formula	space group	case	method	filled surface states above valence top [eV]	empty surface states below conduction bottom [eV]	tensile surface stress averaged over directions [N/m]
SrCaCrF7	Pnma	(100) surface, ending in F over CaF4	r2SCAN+U	0.25	1.65	0.1
(001)-oriented indium niobate surface	P2/c, No. 13	top layer O, then O and InNb	r2SCAN	0.41	0.14	1.3